CsPt₂Ga [I-42d]
functional: PBE
atomic volume: 29.0 Å3/atom

Ag₂CuPtO₄ [P2/m]
functional: r2SCAN
E_form: -0.50 eV per atom